First-principles data

pristine TiN (100) facet, surface Ti atom (bonded to 5 N, and to F of the adsorbate; 0.1 Å below the adsorbate-free surface's top heavy atom; one of 4 alike) beside intact adsorbed HfF4, surface coverage 0.86 nm⁻² by r2SCAN ΔSCF on r2SCAN+rVV10 geometries (remark: its lab check passed, but had no case like this) => Ti 2p3/2 relative binding energy (substrate line set to zero) 0.07 eV, Ti 2p3/2 CLS in the initial-state approximation, relative to the substrate peak 0.16 eV, final-state (screening) contribution to the Ti 2p3/2 binding energy shift from the substrate line -0.09 eV
(001)-oriented anatase TiO2 after surface hydroxylation (4.7 × 10¹⁴ terminal OH groups/cm²), surface Ti atom (bonded to 4 O, and to 2 F of the adsorbate; 1.6 Å below the adsorbate-free surface's top heavy atom; one of 2 alike) beside reacted MoF6 (split into F5MoO (with O from the slab, on Ti) and F (on Ti)), surface coverage 0.78 nm⁻² by r2SCAN ΔSCF on r2SCAN+rVV10 geometries (remark: its lab check passed, but had no case like this; the real surface's full reconstruction is left out; other products may be lower; less sure for a transition metal in a compound) => Ti 2p3/2 relative binding energy (substrate line set to zero) 0.23 eV, Ti 2p3/2 CLS in the initial-state approximation, relative to the substrate peak -0.05 eV, final-state (screening) contribution to the Ti 2p3/2 binding energy shift from the substrate line 0.28 eV
bare (001) surface of C54-TiSi2, surface Ti atom (bonded to 8 Si, and to 5 C of the adsorbate; 0.5 Å above the adsorbate-free surface's top heavy atom) beside intact adsorbed CoCp2, surface coverage 0.64 nm⁻² by RPBE ΔSCF on r2SCAN+rVV10 geometries (remark: its lab check passed, but had no case like this; the thin slab distorts; the surface is metastable, as it has a lower form; partly dissociated, with a bond stretched by over 18%) => Ti 2p3/2 relative binding energy (substrate line set to zero) 0.99 eV